Calculated properties

ordered Ta₀.₁₂₅Nb₀.₈₇₅C (space group P2/m), (001) in-plane biaxial strain of +2% by PBEsol → largest Nb–ligand distance in the first coordination shell 2.252 Å, (001) out-of-plane strain -1.417 %